DFT results

Crystal  Symmetry  System  Method  Remark  Result
Ga3P2As  #186  neutral point defect v_As, 36-site supercell  DFT-LDA  doubtful  net spin moment of the cell 0.463 μB; largest spin moment on one atom 0.096 μB
AuAg4  -  (110) thin film, approx. thickness: 9 Å, orientation: {210} (parent cubic basis)  DFT (PBEsol)  -  density of states within about 0.2 eV of the Fermi level 0.314 states/eV per atom
Cd3SSeTe  #44  -  r2SCAN meta-GGA  -  lattice constant a 4.395 Å; lattice constant b 4.396 Å; lattice constant c 18.42 Å; density 5.373 g/cm³; mean distance to the nearest neighbour 2.647 Å; mean distance from Cd to its 4 nearest neighbours 2.684 Å
RbPbTlBr6  #149  -  DFT (PBEsol)  -  bulk modulus 10 GPa
Li6NCl3  P-3m1  (11-20) surface, 7.2 Å film  DFT (PBEsol)  -  calculated band gap 1.65 eV
Nb2W2Mo  #42  (110) slab, 7.8 Å slab  HSE06 hybrid DFT  -  calculated band gap 0.00 eV
BeSnSb2  #122  (110) slab, 14.9 Å slab  v2-sregTM  -  ionization energy 4.66 eV
CaZrIr2Al  I-4m2  (100) surface, 4.2 Å film  vdW-DF3-opt1  -  work function 3.57 eV
PdSe6Br2  P-1  neutral Br vacancy, 27-atom cell  r2SCAN+D3(BJ)-ATM  -  calculated widest gap near the Fermi level 0.453 eV; calculated gap between filled and empty levels 0.453 eV
Mn2Fe2Ni2Pd  Imm2  -  MACE-MPA-0 (machine-learned potential)  -  volume 12.0 Å³/atom
CsLuTe2  #194  (11-20) slab, 11.0 Å slab  MS1  -  ionization energy 4.02 eV
RuC2  #59  -  vdW-DF3-opt1  -  density of states within about 0.4 eV of the Fermi level 0.575 states/eV per atom
FeCu2Pt2Pd4  #44  -  OFR2  -  density of states within about 0.4 eV of the Fermi level 0.752 states/eV per atom; spin polarisation near the Fermi level -18.01 %; largest spin moment on one atom 3.300 μB
MgSc5Pt4  #123  -  DFT (PBEsol)  doubtful  density of states within about 0.2 eV of the Fermi level 0.682 states/eV per atom
Pd5Se  C2/m  (100) surface, 15.4 Å film  r2SCAN+SOC  -  work function 5.05 eV
Hf2SSe3  P3m1  neutral Se vacancy (site 2 of 3), 24-atom cell  DFT-LDA  doubtful: the moment doesn't fit the electron count, so bands are partly filled on this k-mesh  net spin moment of the cell 0.676 μB; largest spin moment on one atom 0.055 μB
Mg2HfPd9  #123  -  r2SCAN meta-GGA  -  density of states within about 0.4 eV of the Fermi level 0.747 states/eV per atom
TaNbN2  #156  point defect Ti_Nb (site 4 of 4), 8.33% Ti doping  r2SCAN meta-GGA  -  lattice constant a 2.958 Å; lattice constant c 22.33 Å; mean distance from the doped site to its 6 nearest neighbours 2.189 Å; change in volume per atom -0.452 %
GeSi4C5  #5  point defect Ga_Ge, sublattice concentration 1/4  GFN1-xTB (tight binding)  -  calculated widest gap near the Fermi level 0.364 eV; calculated gap between filled and empty levels 0.000 eV
V2WFe4Ga  #47  -  PET-OMat-S (machine-learned potential)  doubtful: the cell and its end members may not have kept one structure  energy of mixing from V3Fe4Ga and W3Fe4Ga in the Pmmm structure 10.36 meV/atom
Sr3NiAg  #2  neutral point defect Ag_i, 30 atoms per supercell, pure elements as reference  vdW-DF2  doubtful: it includes the strain energy of another functional's geometry  formation energy -0.37 eV
Ba3SrPt3  #148  neutral point defect v_Ba, 28 atoms per supercell, pure elements as reference  DFT (PBEsol)  -  formation energy 2.46 eV
CoAg3Al3  #160  -  r2SCAN meta-GGA  -  density of states within about 0.2 eV of the Fermi level 0.339 states/eV per atom; largest spin moment on one atom 1.731 μB
L12 MnNi3  #221  point defect Mo_Ni, sublattice concentration 1/24  DFT (PBEsol)  doubtful  density of states within about 0.4 eV of the Fermi level 1.061 states/eV per atom; spin polarisation near the Fermi level 12.05 %; net spin moment of the cell 34.28 μB; largest spin moment on one atom 3.078 μB